gaseous Co(CO)2(NO)(thf), name: dicarbonyl(nitrosyl)(tetrahydrofuran)cobalt
functional: ωB97M-V//ωB97X-D3(BJ)
remark: spin-contaminated
Co 3d character of the orbital vacated on vertical ionization: 52 %
N 2p character of the orbital vacated on vertical ionization: 22 %
O 2p character of the orbital vacated on vertical ionization: 18 %
C 2p character of the orbital vacated on vertical ionization: 4 %
r.m.s. radius of the orbital that loses an electron on vertical ionisation: 1.6 Å